Computed values

[MACE-MPA-0 (machine-learned potential)] Mg3Al (Pm-3m): longitudinal sound velocity v_l (polycrystalline) = 6.204 km s⁻¹, v_t (polycrystal) = 3.325 km s⁻¹, elastic-constant Debye temperature T_D = 400.9 K
[PBEsol] TaSiC2 (P6_3mc), (0001) plane strained biaxially by +0.75%: cell parameter a = 3.214 angstrom, c-axis length = 11.01 angstrom, theoretical density = 7.862 g cm⁻³, average nearest-neighbor distance = 1.964 angstrom, minimum first-shell coordination distance d_min of Ta = 2.046 angstrom, d_max from Ta to its first coordination shell = 2.148 angstrom
[rev-vdW-DF2] HfZrSe4 (C2/m), +1.5% biaxial strain in the (100) plane, other dimensions held: calculated smallest valence-to-conduction band gap at the same k-point = 0.419 eV
[r²SCAN] Li2Cr3OsO8 (R3m): maximum spin magnetic moment on a single atom = 2.890 μ_B
[LDA] KC (Immm): v_t (polycrystal) = 2.212 km s⁻¹, elastic-constant Debye temperature T_D = 256.7 K
[LDA] Mn3CuZn4 (Im-3m): electronic DOS in a window of about ±0.4 eV centered on the Fermi energy = 0.614 states/eV per atom, maximum spin magnetic moment on a single atom = 3.090 μ_B
[PBE] B2 WMo (Pm-3m): cell parameter a = 3.173 angstrom, theoretical density = 14.55 g cm⁻³, average nearest-neighbor distance = 2.748 angstrom
[PBEsol] rock-salt EuS (Fm-3m) (remark: doubtful): electronic DOS in a window of about ±0.2 eV centered on the Fermi energy = 0.710 states/eV per atom, spin polarisation in the vicinity of the Fermi level = 82.33 %
[r²SCAN] La3FeAl2O9 (P4/mmm), external pressure of 4 GPa (remark: doubtful: the k-mesh, or the interpolation on it, may be too coarse): maximum spin magnetic moment on a single atom = 2.331 μ_B
[WC] SrZrCo4As4 (C2/m), no spin: electronic DOS in a window of about ±0.2 eV centered on the Fermi energy = 1.166 states/eV per atom
[PBE] AlN (Fm-3m), -3% biaxial strain in the (110) plane: lowest optical-branch frequency at the BZ center (negative for an imaginary mode) = 468.8 cm^-1
[PBE+D3(BJ)] SrInBi (P6_3/mmc) (remark: doubtful: it includes the strain energy of another functional's geometry): formation enthalpy = -0.5 eV per atom
[HSE06@PBE] ordered Ga0.4Al0.6Sb (Cm): calculated band-gap energy = 1.2 eV
[PBE] ordered Ge0.25Si0.75 (Cm), +1.5% axial strain in the [100] direction: harmonic average of the effective mass of holes over crystal directions = 0.181 mₑ
[SevenNet-0 (machine-learned potential)] rock-salt ScSb (Fm-3m), +1% uniaxial strain along [001]: lowest optical-branch frequency at the BZ center (negative for an imaginary mode) = 126.4 cm^-1
[LDA] InGa7Se7S (P3m1), +0.75% shear strain between [1-100] and [0001]: calculated smallest valence-to-conduction band gap at the same k-point = 0.740 eV